Simulation summary

We ran DFT (PBEsol) on cubic inverse perovskite Ca<sub>3</sub>GeO (uniaxially strained by +1.5% along [001]) and found that its energy difference ΔE with respect to the unstrained lattice is 1.503 meV/atom and its axial stress under uniaxial loading (tensile positive) is 1.669 GPa.
When AlBAs2 in P-4m2 (-1.5% biaxial strain in the (001) plane) is calculated with optB88-vdW, the energy difference ΔE with respect to the unstrained lattice is 4.489 meV/atom and the half-trace of the in-plane stress tensor (compression negative) is -2.636 GPa.
When Cd<sub>2</sub>MgO<sub>3</sub> in #164 (-1.5% isotropic strain within the (0001) plane) is calculated with DFT (PBEsol), the energy difference ΔE with respect to the unstrained lattice is 4.295 meV/atom and the half-trace of the in-plane stress tensor (compression negative) is -3.756 GPa.
We ran HISS on MnPt<sub>8</sub> in #139 (sheared by +4.5% between the [100] and [001] axes) (remark: doubtful) and found that its energy difference ΔE with respect to the unstrained lattice is 11.94 meV/atom and its shear stress component is 5.672 GPa.
We ran r2SCAN meta-GGA on PbN3Cl in P21/m (+0.8% uniaxial strain along [001]) and found that its energy difference ΔE with respect to the unstrained lattice is 0.118 meV/atom and its axial stress under uniaxial loading (tensile positive) is 0.277 GPa.
When ordered Cd<sub>0.5</sub>Zn<sub>0.5</sub>Se in #115 (+2% isotropic strain within the (001) plane) is calculated with SevenNet-l3i5 (machine-learned potential), the energy difference ΔE with respect to the unstrained lattice is 3.150 meV/atom and the half-trace of the in-plane stress tensor (compression negative) is 0.940 GPa.
When Cd<sub>2</sub>HfO<sub>6</sub>Sn in #146 (-1.5% isotropic strain within the (0001) plane) is calculated with MACE-MPA-0 (machine-learned potential), the energy difference ΔE with respect to the unstrained lattice is 5.659 meV/atom and the half-trace of the in-plane stress tensor (compression negative) is -4.668 GPa.
When ordered In<sub>2</sub>Sb<sub>0.5</sub>P<sub>0.5</sub>Bi in #82 (+1% isotropic strain within the (001) plane) is calculated with MACE-MPA-0 (machine-learned potential), the energy difference ΔE with respect to the unstrained lattice is 0.844 meV/atom and the half-trace of the in-plane stress tensor (compression negative) is 0.390 GPa.
When As<sub>3</sub>Ga<sub>7</sub>N<sub>2</sub>P<sub>2</sub> in #160 (-0.75% isotropic strain within the (0001) plane) is calculated with GFN1-xTB (tight binding), the energy difference ΔE with respect to the unstrained lattice is 1.069 meV/atom and the half-trace of the in-plane stress tensor (compression negative) is -1.125 GPa.
When half-Heusler RuSbTa (uniaxially strained by +3.6% along [001]) is calculated with r2SCAN meta-GGA, the energy difference ΔE with respect to the unstrained lattice is 14.76 meV/atom and the axial stress under uniaxial loading (tensile positive) is 6.741 GPa.
We ran DFT (PBEsol) on AlAs (+1.5% isotropic strain within the (001) plane) and found that its energy difference ΔE with respect to the unstrained lattice is 3.279 meV/atom and its half-trace of the in-plane stress tensor (compression negative) is 1.531 GPa.
We ran SevenNet-l3i5 (machine-learned potential) on CaNiRhSi<sub>2</sub> in #119 (uniaxially strained by +2.4% along [110]) and found that its energy difference ΔE with respect to the unstrained lattice is 2.964 meV/atom and its axial stress under uniaxial loading (tensile positive) is 2.304 GPa.
When ilmenite-type ZnSiO3 in R-3 (-1.5% uniaxial strain along [1-100]) is calculated with rigid-ion Morse (force field), the energy difference ΔE with respect to the unstrained lattice is 1.606 meV/atom and the axial stress under uniaxial loading (tensile positive) is -3.962 GPa.
When InGaZnO4 in R3m (-2% biaxial strain in the (0001) plane) is calculated with optPBE-vdW, the energy difference ΔE with respect to the unstrained lattice is 8.574 meV/atom and the half-trace of the in-plane stress tensor (compression negative) is -5.715 GPa.
When ordered Si<sub>1.5</sub>Ge<sub>0.5</sub>C<sub>3</sub> in #8 (-1.5% isotropic strain within the (100) plane) is calculated with DFT (PBEsol), the energy difference ΔE with respect to the unstrained lattice is 7.048 meV/atom and the half-trace of the in-plane stress tensor (compression negative) is -7.682 GPa.
We ran r2SCAN+SOC on galena (PbS) in Fm-3m (-0.5% uniaxial strain along [110]) and found that its energy difference ΔE with respect to the unstrained lattice is 0.146 meV/atom and its axial stress under uniaxial loading (tensile positive) is -0.328 GPa.
We ran r2SCAN+rVV10 on RbPtO6Cl in P312 (+1% uniaxial strain along [0001]) and found that its energy difference ΔE with respect to the unstrained lattice is 0.307 meV/atom and its axial stress under uniaxial loading (tensile positive) is 0.689 GPa.
We ran MS0 on BaF<sub>6</sub>Si in #166 (uniaxially strained by +3% along [0001]) and found that its energy difference ΔE with respect to the unstrained lattice is 2.986 meV/atom and its axial stress under uniaxial loading (tensile positive) is 2.803 GPa.
We ran DFT (PBEsol) on delafossite AgInO<sub>2</sub> in #166 (uniaxially strained by +2% along [11-20]) and found that its energy difference ΔE with respect to the unstrained lattice is 2.088 meV/atom and its axial stress under uniaxial loading (tensile positive) is 2.490 GPa.
When AuTa in #129 (uniaxially strained by -2.4% along [100]) is calculated with EAM (force field), the energy difference ΔE with respect to the unstrained lattice is 4.598 meV/atom and the axial stress under uniaxial loading (tensile positive) is -3.816 GPa.
We ran PET-MAD-S 1.6 (machine-learned potential) on Ga<sub>4</sub>HgP<sub>4</sub>Se in #160 (biaxially strained by +1.5% in the (0001) plane, cell otherwise fixed) and found that its energy difference ΔE with respect to the unstrained lattice is 4.979 meV/atom and its half-trace of the in-plane stress tensor (compression negative) is 2.385 GPa.
We ran PET-OMAD-S (machine-learned potential) on GaInTe in #156 (uniaxially strained by +1% along [0001]) and found that its energy difference ΔE with respect to the unstrained lattice is 0.249 meV/atom and its axial stress under uniaxial loading (tensile positive) is 0.247 GPa.
We ran r2SCAN meta-GGA on ordered Cd<sub>0.2</sub>Hg<sub>0.8</sub>Se<sub>0.2</sub>Te<sub>0.8</sub> in #160 (+3% isotropic strain within the (11-20) plane) and found that its energy difference ΔE with respect to the unstrained lattice is 12.32 meV/atom and its half-trace of the in-plane stress tensor (compression negative) is 1.927 GPa.
When GeSi<sub>5</sub> in #44 (uniaxially strained by +1% along [001]) is calculated with MACE-MPA-0 (machine-learned potential), the energy difference ΔE with respect to the unstrained lattice is 0.533 meV/atom and the axial stress under uniaxial loading (tensile positive) is 0.837 GPa.